Computed values

crystal & space group & system & functional & remark & result \\
\hline
BaMg₂Cu₂ & I4/mmm, No. 139 & under uniaxial strain of -1.5% in the [001] direction & HSE06 & doubtful & elastic strain energy 0.400 meV atom⁻¹ \\
SrLi₂GeS₂Se₂ & C2, No. 5 & (001)-plane biaxial strain: -1% & PBEsol & - & elastic strain energy 1.179 meV atom⁻¹; direction-averaged in-plane stress σ_ip (positive for tension) -0.872 GPa \\
BaSrAg₄Ge₂Si₂ & Amm2, No. 38 & (001)-plane biaxial strain: +1.5% & SevenNet-l3i5 (machine-learned potential) & - & elastic strain energy 1.657 meV atom⁻¹; direction-averaged in-plane stress σ_ip (positive for tension) 0.766 GPa \\
CaN₂Cl₂ & C2/m, No. 12 & (001)-plane biaxial strain: +0.8% & vdW-DF-cx & - & elastic strain energy 0.355 meV atom⁻¹; direction-averaged in-plane stress σ_ip (positive for tension) 0.290 GPa \\
Cu2GaBS4 & I-4 & +1.5% uniaxial strain along [100] & r2SCAN+SOC & - & elastic strain energy 1.029 meV atom⁻¹; σ_uniaxial (tensile > 0) 1.367 GPa \\
orthorhombic copper germanate & - & +1% biaxial strain parallel to (001), zero out-of-plane strain & MACE-MPA-0+D3(BJ) (machine-learned potential) & not the ground state & elastic strain energy 1.315 meV atom⁻¹; direction-averaged in-plane stress σ_ip (positive for tension) 1.717 GPa \\
ZnSe & R3m & +2% biaxial strain in the (0001) plane, other dimensions held & r2SCAN & - & elastic strain energy 8.512 meV atom⁻¹; direction-averaged in-plane stress σ_ip (positive for tension) 2.864 GPa \\
MgCdZn3S5 & R3m & +2% uniaxial strain along [1-100] & MACE-MPA-0 (machine-learned potential) & - & elastic strain energy 1.841 meV atom⁻¹; σ_uniaxial (tensile > 0) 1.356 GPa \\
HgZnSTe & I2₁2₁2₁, No. 24 & ε = +1.5% along [001], all other strain components zero & LDA & - & elastic strain energy 1.415 meV atom⁻¹; σ_uniaxial (tensile > 0) 1.167 GPa \\
ZnS & P63mc & +3% biaxial strain in the (0001) plane, other dimensions held & PBEsol & - & elastic strain energy 19.10 meV atom⁻¹; direction-averaged in-plane stress σ_ip (positive for tension) 4.971 GPa \\
2H-ScCuO₂ & P6₃/mmc, No. 194 & under uniaxial strain of -2% in the [0001] direction & r2SCAN & - & elastic strain energy 5.105 meV atom⁻¹; σ_uniaxial (tensile > 0) -6.359 GPa \\
Ba₂SrCaS₄ & P2/m, No. 10 & under uniaxial strain of +0.75% in the [100] direction & PET-OMAD-S (machine-learned potential) & - & elastic strain energy 0.305 meV atom⁻¹; σ_uniaxial (tensile > 0) 0.455 GPa \\
Co₂PdSn₄ & R3̄m, No. 166 & +2.25% biaxial strain parallel to (0001), zero out-of-plane strain & MACE-MPA-0 (machine-learned potential) & - & elastic strain energy 12.33 meV atom⁻¹; direction-averaged in-plane stress σ_ip (positive for tension) 4.259 GPa \\
indium oxide & C2/m, No. 12 & under uniaxial strain of -1.5% in the [100] direction & PET-OMAD-S (machine-learned potential) & - & elastic strain energy 0.875 meV atom⁻¹; σ_uniaxial (tensile > 0) -1.510 GPa \\
HgZn₂CdSSe₃ & Cm, No. 8 & (001)-plane biaxial strain: -1.5% & BEEF-vdW & - & elastic strain energy 2.743 meV atom⁻¹; direction-averaged in-plane stress σ_ip (positive for tension) -1.009 GPa \\
Ge₃Si₂ & R3̄m, No. 166 & (0001)-plane biaxial strain: +3% & PET-OMAD-S (machine-learned potential) & - & elastic strain energy 19.00 meV atom⁻¹; direction-averaged in-plane stress σ_ip (positive for tension) 4.516 GPa \\